crystal & space group & system & theory & remark & result \\
\hline
β-Si$_{3}$N$_{4}$ & - & phosphorus-vacancy pair (P$_{Si}$–V$_{N}$), ground-state structure at each charge state q & r2SCAN & not checked against measurements & relaxation volume of the defect with charge 0 -3.5 Å3; rate of change of formation energy with (001) in-plane biaxial tensile strain at charge 0 222 meV/%; rate of change of the formation energy with uniaxial-stress tensile strain along [100], q = 0, lowest value over orientations 27 meV/%; strain derivative of the defect formation energy for uniaxial stress along [100] (tensile strain positive), charge state 0, maximum over defect orientations 97 meV/% \\
4H-SiC & P63mc & N on C's site next to O on C's site, in its lowest form at each charge & HSE06 & the pair may not be bound; not checked against measurements & ΔV$_{rel}$ (q = +2, E$_{F}$ = E$_{V}$) -1.1 Å3; relaxation volume of the defect with charge +2, electron chemical potential at the CBM -0.4 Å3; dE_f/dε_∥ ((001) biaxial strain, tension positive, charge state +2, E$_{F}$ = E$_{VBM}$) -101 meV/%; dE_f/dε for uniaxial stress ∥ [100] (ε > 0 in tension, q = +2, E$_{F}$ = E$_{VBM}$, min. over orientations) -107 meV/%; strain coefficient of the formation energy (tension positive) for uniaxial loading along [100] with free lateral relaxation, most positive over orientations, charge +2, Fermi level at E$_{V}$ 41 meV/% \\
diamond cubic Si & - & interstitial rhodium atom (Rh$_{i}$), ground-state structure at each charge state q & HSE06 & - & ΔV$_{rel}$ (q = -1, E$_{F}$ = E$_{V}$) 5.2 Å3; relaxation volume of the defect with charge -1, electron chemical potential at the CBM 8.0 Å3; dE_f/dε_∥ ((001) biaxial strain, tension positive, charge state -1, E$_{F}$ = E$_{VBM}$) -40 meV/%; dE_f/dε for uniaxial stress ∥ [110] (ε > 0 in tension, q = -1, E$_{F}$ = E$_{VBM}$, min. over orientations) -23 meV/%; strain coefficient of the formation energy (tension positive) for uniaxial loading along [110] with free lateral relaxation, most positive over orientations, charge -1, Fermi level at E$_{V}$ -14 meV/% \\
A-La$_{2}$O$_{3}$ & - & chromium replacing lanthanum (Cr$_{La}$), ground-state structure at each charge state q & HSE06 & not checked against measurements & relaxation volume of the defect with charge 0 -3.1 Å3 \\
body-centered cubic Mo & - & vacancy (V$_{Mo}$), at the lowest point of the migration energy curve & RPBE & the same calculation in PBEsol missed its lab check & relaxation volume -5.6 Å3 \\
fcc Rh & - & zirconium-vacancy complex (Zr$_{Rh}$–V$_{Rh}$), at the lowest point of the migration energy curve & PBEsol & this method missed its lab check & relaxation volume 1.0 Å3 \\
MgO & Fm-3m & Li on Mg's site next to a vacancy of Mg, in its lowest form at each charge & HSE06 & the pair may not be bound; not checked against measurements & ΔV$_{rel}$ (q = -2, E$_{F}$ = E$_{V}$) 4.8 Å3; relaxation volume of the defect with charge -2, electron chemical potential at the CBM -15.8 Å3 \\
monoclinic HfO2 & P21/c & interstitial Mo, in the lowest form on its migration path & PBEsol & a rival form or path lies close; not checked against measurements & ΔV$_{rel}$ (q = +2, E$_{F}$ = E$_{V}$) 7.0 Å3; relaxation volume of the defect with charge +2, electron chemical potential at the CBM 10.0 Å3 \\
wurtzite GaN & P63mc & interstitial N, in its lowest form at each charge & DD-r2SCAN & not checked against measurements & ΔV$_{rel}$ (q = +1, E$_{F}$ = E$_{V}$) 12.7 Å3; relaxation volume of the defect with charge +1, electron chemical potential at the CBM 18.7 Å3; dE_f/dε_∥ ((001) biaxial strain, tension positive, charge state +1, E$_{F}$ = E$_{VBM}$) -289 meV/%; dE_f/dε for uniaxial stress ∥ [100] (ε > 0 in tension, q = +1, E$_{F}$ = E$_{VBM}$, min. over orientations) -121 meV/%; strain coefficient of the formation energy (tension positive) for uniaxial loading along [100] with free lateral relaxation, most positive over orientations, charge +1, Fermi level at E$_{V}$ -50 meV/% \\
C & Fd-3m & Cd on C's site, in its lowest form at each charge & HSE06 & - & ΔV$_{rel}$ (q = -1, E$_{F}$ = E$_{V}$) 15.3 Å3; relaxation volume of the defect with charge -1, electron chemical potential at the CBM 14.5 Å3; dE_f/dε_∥ ((001) biaxial strain, tension positive, charge state -1, E$_{F}$ = E$_{VBM}$) -792 meV/%; dE_f/dε for uniaxial stress ∥ [110] (ε > 0 in tension, q = -1, E$_{F}$ = E$_{VBM}$, min. over orientations) -436 meV/%; strain coefficient of the formation energy (tension positive) for uniaxial loading along [110] with free lateral relaxation, most positive over orientations, charge -1, Fermi level at E$_{V}$ -349 meV/% \\
quartz (SiO$_{2}$) & P3$_{2}$21 & phosphorus-vacancy pair (P$_{Si}$–V$_{O}$), ground-state structure at each charge state q & HSE06 & depends on the cell's size; not checked against measurements & ΔV$_{rel}$ (q = -1, E$_{F}$ = E$_{V}$) -12.8 Å3; relaxation volume of the defect with charge -1, electron chemical potential at the CBM -29.6 Å3; dE_f/dε_∥ ((001) biaxial strain, tension positive, charge state -1, E$_{F}$ = E$_{VBM}$) -29 meV/%; dE_f/dε for uniaxial stress ∥ [100] (ε > 0 in tension, q = -1, E$_{F}$ = E$_{VBM}$, min. over orientations) -62 meV/%; strain coefficient of the formation energy (tension positive) for uniaxial loading along [100] with free lateral relaxation, most positive over orientations, charge -1, Fermi level at E$_{V}$ 25 meV/% \\
theta-Al$_{2}$O$_{3}$ & - & fluorine-vacancy pair (F$_{O}$–V$_{Al}$), ground-state structure at each charge state q & DD-r2SCAN & not checked against measurements & ΔV$_{rel}$ (q = -1, E$_{F}$ = E$_{V}$) -3.4 Å3; relaxation volume of the defect with charge -1, electron chemical potential at the CBM -10.7 Å3 \\
Pd$_{2}$Si & P$\bar{6}$2m & antisite silicon on the palladium sublattice (Si$_{Pd}$), Pd 3f site & r2SCAN & the crystal distorts easily, so it may depend on the cell; may depend on the cell's size & point-defect relaxation volume from a 180-site supercell calculation 4.3 Å3; minimum interatomic distance between the defect atom and Pd 2.54 Å; Δr(Si), displacement of the defect atom from the site centre 0.12 Å; Bader net charge of the silicon atom forming the defect 0.53 e \\
anatase (TiO$_{2}$) & - & iron replacing titanium (Fe$_{Ti}$), ground-state structure at each charge state q & r2SCAN & not checked against measurements & relaxation volume of the defect with charge 0 -1.6 Å3 \\
NiAl & Pm-3m & Cl on Al's site & r2SCAN & - & point-defect relaxation volume from a 216-site supercell calculation 7.2 Å3; minimum interatomic distance between the defect atom and Ni 2.36 Å; Δr(Cl), displacement of the defect atom from the site centre 0.46 Å; Bader net charge of the chlorine atom forming the defect -0.72 e \\
monoclinic Ga$_{2}$O$_{3}$ & - & silicon-oxygen pair (Si$_{Ga}$–O$_{i}$), ground-state structure at each charge state q & HSE06 & not checked against measurements & ΔV$_{rel}$ (q = -1, E$_{F}$ = E$_{V}$) 6.3 Å3; relaxation volume of the defect with charge -1, electron chemical potential at the CBM -1.2 Å3; dE_f/dε_∥ ((001) biaxial strain, tension positive, charge state -1, E$_{F}$ = E$_{VBM}$) -105 meV/%; dE^f/dε under [100] uniaxial tension, charge state -1, E$_{F}$ = E$_{V}$ -3 meV/% \\
rhombohedral LaAlO$_{3}$ & R$\bar{3}$c & lanthanum–oxygen divacancy (V$_{La}$–V$_{O}$), ground-state structure at each charge state q & HSEsol & rough, as the host's stress is far from linear; depends on the cell's size; not checked against measurements & ΔV$_{rel}$ (q = +1, E$_{F}$ = E$_{V}$) 2.4 Å3; relaxation volume of the defect with charge +1, electron chemical potential at the CBM 0.6 Å3; dE_f/dε_∥ ((001) biaxial strain, tension positive, charge state +1, E$_{F}$ = E$_{VBM}$) 96 meV/%; dE_f/dε for uniaxial stress ∥ [100] (ε > 0 in tension, q = +1, E$_{F}$ = E$_{VBM}$, min. over orientations) -43 meV/%; strain coefficient of the formation energy (tension positive) for uniaxial loading along [100] with free lateral relaxation, most positive over orientations, charge +1, Fermi level at E$_{V}$ 52 meV/% \\
α-quartz GeO2 & P3121 & vacancy of O, in its lowest form at each charge & r2SCAN & not checked against measurements & relaxation volume of the defect with charge 0 -8.9 Å3; rate of change of formation energy with (001) in-plane biaxial tensile strain at charge 0 22 meV/%; rate of change of the formation energy with uniaxial-stress tensile strain along [100], q = 0, lowest value over orientations 1 meV/%; strain derivative of the defect formation energy for uniaxial stress along [100] (tensile strain positive), charge state 0, maximum over defect orientations 16 meV/% \\
HfZrO4 & Pc & Ta on Hf's site, an ordered alloy, in its lowest form at each charge & DD-r2SCAN & not checked against measurements & relaxation volume of the defect with charge 0 -1.4 Å3 \\
rock-salt TaC & Fm$\bar{3}$m & boron replacing carbon (B$_{C}$) & RPBE & not checked against measurements & relaxation volume 1.9 Å3; strain derivative of the formation energy under tensile biaxial strain in the (001) plane -59 meV/%; ∂E$_{form}$/∂ε for [100] uniaxial loading with free lateral relaxation, tensile strain positive -25 meV/% \\
diamond-cubic Ge & - & chromium substitutional (Cr$_{Ge}$), ground-state structure at each charge state q & DD-r2SCAN & - & relaxation volume of the defect with charge 0 2.7 Å3; rate of change of formation energy with (001) in-plane biaxial tensile strain at charge 0 -16 meV/%; ∂E$_{form}$/∂ε for [110] uniaxial loading with free lateral relaxation, tensile strain positive, charge 0 -8 meV/% \\
Al3Ir & P63/mmc & off-center Cl on Al's site, the 2b Al site & r2SCAN & the lattice has imaginary phonons in one or more functionals & point-defect relaxation volume from a 192-site supercell calculation 8.7 Å3; minimum interatomic distance between the defect atom and Al 2.43 Å; Δr(Cl), displacement of the defect atom from the site centre 1.23 Å \\
3C-GaP & - & missing phosphorus atom (V$_{P}$), ground-state structure at each charge state q & DD-r2SCAN & not checked against measurements & ΔV$_{rel}$ (q = +3, E$_{F}$ = E$_{V}$) 21.0 Å3; relaxation volume of the defect with charge +3, electron chemical potential at the CBM 12.4 Å3; dE_f/dε_∥ ((001) biaxial strain, tension positive, charge state +3, E$_{F}$ = E$_{VBM}$) -136 meV/%; dE^f/dε under [110] uniaxial tension, charge state +3, E$_{F}$ = E$_{V}$ -67 meV/% \\
c-In$_{2}$O$_{3}$ & - & germanium-fluorine pair (Ge$_{In}$–F$_{i}$), ground-state structure at each charge state q & HSE06 & not checked against measurements & relaxation volume of the defect with charge 0 -4.3 Å3; lowest (most negative or least positive) strain derivative of the formation energy among defect orientations, (001) biaxial tension, q = 0 33 meV/%; max. slope of formation energy vs. (001) biaxial tensile strain across orientational variants of the defect, charge 0 64 meV/%; rate of change of the formation energy with uniaxial-stress tensile strain along [110], q = 0, lowest value over orientations -35 meV/%; strain derivative of the defect formation energy for uniaxial stress along [110] (tensile strain positive), charge state 0, maximum over defect orientations 61 meV/% \\